Simulation summary

Crystal & Symmetry & Case & experiment & Theory & Result \\
\hline
MoFeGa2Ge2 & P-4m2 & - & - & r2SCAN & density of states within about 0.4 eV of the Fermi energy 0.351 states/eV per atom; spin polarization near E$_{F}$ -40.50 %; highest spin moment of any atom 2.171 Bohr magnetons \\
Hf3ZrN4 & P4/mmm & - & - & TPSS & density of states within about 0.4 eV of the Fermi energy 0.314 states/eV per atom \\
CuPt-ordered InGaSb2 & R3m & - & - & PBE+D3 & density of states within about 0.4 eV of the Fermi energy 0.059 states/eV per atom \\
Hf$_{2}$S & P6$_{3}$/mmc, No. 194 & $\mathrm{N_{S}}$, substituted fraction x = 1/8 & - & PBE & density of states within about 0.4 eV of the Fermi energy 0.402 states/eV per atom \\
ZrTiGe2Si2 & C2 & Al substituting for Si (10-fold site), 25% Al & - & LDA & density of states within about 0.4 eV of the Fermi energy 0.439 states/eV per atom \\
PdPtSi & C2/m, No. 12 & $\mathrm{Zn_{Pd}}$, substituted fraction x = 1/8 & - & PBEsol & density of states within about 0.4 eV of the Fermi energy 0.444 states/eV per atom \\
Cu$_{2}$ScY & P4/mmm, No. 123 & - & - & LDA & density of states within about 0.4 eV of the Fermi energy 0.757 states/eV per atom; YCu–ScCu mixing energy (Pm$\bar{3}$m endmembers as reference) 33.57 meV per atom \\
SSnTe & P3m1, No. 156 & - & - & r2SCAN & density of states within about 0.4 eV of the Fermi energy 0.254 states/eV per atom \\
Cd$_{3}$Sc & P6$_{3}$/mmc, No. 194 & neutral $\mathrm{Cd_{i}}$, supercell size: 24 atoms & - & r2SCAN & density of states within about 0.4 eV of the Fermi energy 0.482 states/eV per atom \\
CHfN$_{2}$Ti$_{2}$ & Imm2, No. 44 & $\mathrm{Mo_{Ti}}$ (site 2 of 2), substituted fraction x = 1/10 & - & PBE & density of states within about 0.4 eV of the Fermi energy 0.335 states/eV per atom \\
SSeTi & P3m1, No. 156 & $\mathrm{Sb_{Se}}$ (site 2 of 3), dopant: Sb, 16.7% & - & LDA (VWN) & density of states within about 0.4 eV of the Fermi energy 0.350 states/eV per atom \\
fcc Ag & - & - & shear modulus = 28 GPa (fcc), Young's modulus = 78 GPa (approximate), C11 = 120 GPa (fcc, single crystal, 298 K), C12 = 93.67 GPa (fcc, single crystal, 300 K), C44 = 45.5 GPa (cubic, single crystal, 298 K, adiabatic) & r2SCAN & density of states within about 0.4 eV of the Fermi energy 0.272 states/eV per atom; Voigt–Reuss–Hill shear modulus 30.29 GPa; VRH Young's modulus 82.82 GPa; C$_{11}$ 125.6 GPa; C$_{12}$ 93.01 GPa; C$_{44}$ 45.83 GPa \\